DFT results

ZnCa3O4(210) surface (space group P4/mmm), CaZnO2 termination above Ca2O2, from the bulk band edges by DFT-r2SCAN → electron affinity (EA) 1.23 eV